Computed values

According to r2SCAN+rVV10, the band of the symmetric Si-Cl stretch of Cl bonded to Si (mixed with the skeletal bend at Si bonded to C, two Cl and N; one mode per cell) at the reacting site after the step N-H* + Si(nPr)Cl3 → N-Si(nPr)Cl2* + HCl on β-phase Si3N4 (0001) surface with areal densities of 6.0 NH2/nm² and 6.0 NH/nm² (1.5 nm² supercell) (remark: the product may have lower forms; less sure, as it couples to atoms that were held) has a share of the assigned vibration in the band of 43 %.

According to r²SCAN, an O atom (bonded to 3 Ga; 2.64 Å from the defect) at an O vacancy (charge +2; the missing O was bonded to 1 In, 2 Ga and 1 Zn; nearest metals Ga at 2.3 Å, In at 2.4 Å, Ga at 2.5 Å, Ga at 2.8 Å and Zn at 2.9 Å) in amorphous InGaZnO4 (remark: such values missed their lab check; a learned potential made the glass) has a C_Q(¹⁷O) of 5.86 MHz and an asymmetry parameter η of the electric field gradient tensor of 0.19.